Calculated properties

As3 Bi1 Mg6 in Cm, No. 8 by PBEsol → average nearest-neighbor distance around Bi (CN = 7) 2.953 Å, average nearest-neighbor distance around As (CN = 7) 2.803 Å